Computed values

r2SCAN meta-GGA predicts that BiAuSeS in R3m, #160 has a r2SCAN gap without the coupling of 0.98 eV.